First-principles data

Q: What does HISS give for Se on O's site in InGaZnO4 (P2/m) (with its cations ordered, on the O site with 2 Ga + 2 Zn neighbours at a mean 2.03 Å, net spin 0 μB at charge +2 and 1 μB at charge +1) (remark: one charge is never the lowest (negative U); one vibration describes it poorly; from an extrapolated curve; such values missed their lab check)?
A: The Huang Rhys factor (charge +1, from the geometry of charge +2) is 130.

Task: estimate the r2SCAN with half a core hole result for an O atom (of a hydroxyl; neighbours In at 2.29 Å (which has 6 O), In at 2.34 Å (6 O), In at 2.43 Å (6 O); H at 0.974 Å; 0.97 Å from the defect) at interstitial H (charge +1; as a hydroxyl; nearest metals In at 2.6 Å, In at 2.7 Å, In at 2.7 Å, Ga at 2.9 Å and In at 3.0 Å) in amorphous indium gallium zinc oxide with an atomic ratio of In:Ga:Zn = 10:1:1 (remark: such values missed their lab check; a learned potential made the glass).
Answer: shift of the onset of the O K-edge absorption (relative to the same atom without the defect) 2.45 eV and shift of the centroid of the O K-edge absorption (relative to the same atom without the defect) 1.20 eV

Q: What does r2SCAN+rVV10//rev-vdW-DF2 give for CH3CH2CH3 adsorbed on the (010) surface of NiSi with mixed Ni/Si termination (lattice parameters b < a < c) (remark: the same calculation in rev-vdW-DF2 missed its lab check on binding energies)?
A: The harmonic free energy of adsorption at 10 Pa (200 °C) is 0.71 eV, the harmonic free energy of adsorption at 10 Pa (300 °C) is 0.93 eV and the harmonic free energy of adsorption at 10 Pa (400 °C) is 1.14 eV.

Task: estimate the r2SCAN+rVV10 result for the reaction O-H* + Hf(NMe2)4 → O-Hf(NMe2)3* + HNMe2 (first ligand exchange) on β-Si3N4(0001) surface with 6.0 OH/nm² and 6.0 NH/nm² (1.50 nm² cell) (remark: this method missed its lab check on barriers; no saddle was found; the barrier from the intact adsorbed state is unknown).
Answer: activation barrier (from the start of the path) 0.00 eV and overall barrier (largest rise from any state to a later one, desorption included) 0.45 eV

Task: estimate the DFT-r2SCAN result for BaPt2 (Fd-3m) (r2SCAN structure).
Answer: mean Fermi velocity 4.74 ×10⁵ m/s

Task: estimate the DFT-HSE06 result for O-substituted N site in an a-ZrO2 layer stack contacted by TiN(001) electrodes (in the electrode's outer plane at interface 1, at a site bonded to 5 Ti, 8.6×10¹³ per cm²) (remark: one site in one model; the oxide holds a little charge at the Fermi level; only its sign was checked against measurements).
Answer: shift of the electron barrier (positive if the effective work function rises) -0.07 eV

Q: What does DFT-r2SCAN give for (Mg, Ta)-codoped w-GaN with Mg on 4.17% and Ta on 2.08% of cation sites (stress-free, one quasi-random Ga45Mg2TaN48 cell, single domain) (remark: not checked against measurements)?
A: The elastic constant C11 is 346 GPa, the elastic constant C12 is 130 GPa, the elastic constant C13 is 96 GPa, the elastic constant C33 is 373 GPa and the elastic constant C44 is 93 GPa.

Task: estimate the r2SCAN+rVV10 result for the reaction GeCl2(g) + H* → GeHCl2* (insertion in a surface bond) at a surface Ge atom next to Si on 2×1-reconstructed silicon (001) surface passivated with hydrogen (2.36 nm² cell) (remark: not checked against measurements).
Answer: activation barrier (from the adsorbed state) 1.18 eV, transition-state energy (relative to the separated reactants) 0.52 eV, reverse barrier 1.66 eV and overall barrier (largest rise from any state to a later one) 1.18 eV